Calculated properties

At the r2SCAN level, HfGa (space group Cmcm) shows a field gradient Vzz (Hf) of -4.83 ×10²¹ V/m², a field gradient's asymmetry (Hf) of 0.99, a quadrupole coupling size (Hf) of 393 MHz, a highest NQR line (Hf) of 75.3 MHz, a field gradient Vzz (Ga) of -2.60 ×10²¹ V/m² and a field gradient's asymmetry (Ga) of 0.74. According to r2SCAN, LaYCuZn (space group P4mm) has a field gradient Vzz (La) of -6.60 ×10²¹ V/m², a field gradient's asymmetry (La) of 0.00, a quadrupole coupling size (La) of 32.9 MHz, a highest NQR line (La) of 7.05 MHz, a field gradient Vzz (Y) of 3.15 ×10²¹ V/m² and a field gradient's asymmetry (Y) of 0.00. According to r2SCAN, ScTaPt6 (space group P4/mmm) has a field gradient Vzz (Sc) of 0.54 ×10²¹ V/m², a field gradient's asymmetry (Sc) of 0.00, a quadrupole coupling size (Sc) of 2.86 MHz, a highest NQR line (Sc) of 0.613 MHz, a field gradient Vzz (Ta) of -1.85 ×10²¹ V/m² and a field gradient's asymmetry (Ta) of 0.00. According to r2SCAN+U, Sr₂YMn₂AlO₇ (space group Ima2) has a field gradient Vzz (Sr) of -5.30 ×10²¹ V/m², a field gradient's asymmetry (Sr) of 0.99, a quadrupole coupling size (Sr) of 39.1 MHz, a highest NQR line (Sr) of 5.97 MHz, a field gradient Vzz (Y) of -7.92 ×10²¹ V/m² and a field gradient's asymmetry (Y) of 0.20. At the r2SCAN level, Y₂Ni₂Pd (space group Immm) shows a field gradient Vzz (Y) of 4.84 ×10²¹ V/m², a field gradient's asymmetry (Y) of 0.86, a field gradient Vzz (Ni) of 6.36 ×10²¹ V/m², a field gradient's asymmetry (Ni) of 0.16, a quadrupole coupling size (Ni) of 24.9 MHz and a highest NQR line (Ni) of 12.5 MHz. At the r2SCAN level, KAsH (space group C2/m) shows a field gradient Vzz (K) of 1.64 ×10²¹ V/m², a field gradient's asymmetry (K) of 0.13, a quadrupole coupling size (K) of 2.39 MHz, a highest NQR line (K) of 1.20 MHz, a field gradient Vzz (As) of -36.2 ×10²¹ V/m² and a field gradient's asymmetry (As) of 0.36. At the r2SCAN level, MnRu₃Si₂ (space group P4/mmm) shows a field gradient Vzz (Mn) of 1.39 ×10²¹ V/m², a field gradient's asymmetry (Mn) of 0.09, a quadrupole coupling size (Mn) of 11.1 MHz, a highest NQR line (Mn) of 3.33 MHz, a field gradient Vzz (Si) of -0.59 ×10²¹ V/m² and a field gradient's asymmetry (Si) of 0.09. According to r2SCAN+rVV10, Rb2Tl2SnCl6 (space group C2/m) has a field gradient Vzz (Sn) of 0.67 ×10²¹ V/m² and a field gradient's asymmetry (Sn) of 0.94. At the r2SCAN level, Cu₂InAlSe₄ (space group I4̄2m) shows a field gradient Vzz (Cu) of -0.91 ×10²¹ V/m², a field gradient's asymmetry (Cu) of 0.00, a quadrupole coupling size (Cu) of 4.86 MHz, a highest NQR line (Cu) of 2.43 MHz, a field gradient Vzz (In) of 3.15 ×10²¹ V/m² and a field gradient's asymmetry (In) of 0.00. According to r2SCAN, Li2Au2GaGe (space group P-6m2) has a field gradient Vzz (Li) of 0.02 ×10²¹ V/m², a field gradient Vzz (Ga) of 9.94 ×10²¹ V/m², a field gradient's asymmetry (Ga) of 0.00, a quadrupole coupling size (Ga) of 41.1 MHz, a highest NQR line (Ga) of 20.5 MHz and a field gradient Vzz (Ge) of 11.6 ×10²¹ V/m². At the r2SCAN level, La2Ni4AuSn3 (space group P-4m2) shows a field gradient Vzz (La) of -2.28 ×10²¹ V/m², a field gradient's asymmetry (La) of 0.32, a quadrupole coupling size (La) of 11.4 MHz and a highest NQR line (La) of 2.41 MHz. According to r2SCAN+rVV10, KNaCe₂Se₄ (space group P2/m) has a field gradient Vzz (K) of -0.54 ×10²¹ V/m², a field gradient's asymmetry (K) of 0.34, a quadrupole coupling size (K) of 0.791 MHz, a highest NQR line (K) of 0.403 MHz, a field gradient Vzz (Na) of -0.171 ×10²¹ V/m² and a field gradient's asymmetry (Na) of 0.45. At the r2SCAN level, Ta₆CoRu₅ (space group C2/m) shows a field gradient Vzz (Co) of 5.42 ×10²¹ V/m², a field gradient's asymmetry (Co) of 0.13, a quadrupole coupling size (Co) of 55.0 MHz and a highest NQR line (Co) of 11.8 MHz. At the r2SCAN level, Ta₅NiRu₆ (space group Immm) shows a field gradient Vzz (Ni) of 3.07 ×10²¹ V/m², a field gradient's asymmetry (Ni) of 0.09, a quadrupole coupling size (Ni) of 12.0 MHz and a highest NQR line (Ni) of 6.02 MHz. According to r2SCAN+rVV10, Sr₂LaAgTe₄ (space group P2/m) has a field gradient Vzz (Ag) of 2.56 ×10²¹ V/m², a field gradient's asymmetry (Ag) of 0.25, a field gradient Vzz (La) of -3.47 ×10²¹ V/m², a field gradient's asymmetry (La) of 0.36, a quadrupole coupling size (La) of 17.3 MHz and a highest NQR line (La) of 3.66 MHz. According to r2SCAN, Sc₃Sn (space group I4/mmm) has a field gradient Vzz (Sn) of 7.38 ×10²¹ V/m² and a field gradient's asymmetry (Sn) of 0.00.